First-principles data

| compound | space group | functional | remark | heat of formation [eV/atom] |
|---|---|---|---|---|
| TiV2S6 | P-31m | PET-OMat-S (machine-learned potential) | doubtful: it includes the strain energy of another functional's geometry | -0.98 |
| ZrV₂Te₄ | #8 | PBEsol | - | -0.52 |
| CsKH₂Cl₄ | #97 | WC | doubtful: it includes the strain energy of another functional's geometry | -1.32 |
| CaZr₂Mo | #123 | PET-OMat-S (machine-learned potential) | - | 0.14 |
| ZnGeF₆ | #163 | LDA | doubtful: it includes the strain energy of another functional's geometry | -2.73 |
| Zr₂VS₄Se₂ | #8 | vdW-DF2 | doubtful: it includes the strain energy of another functional's geometry | -1.36 |
| Ge4SSeTe2 | Fmm2 | PBEsol | - | -0.13 |
| GaBN₂ | #12 | SevenNet-0 (machine-learned potential) | doubtful: it includes the strain energy of another functional's geometry | -0.50 |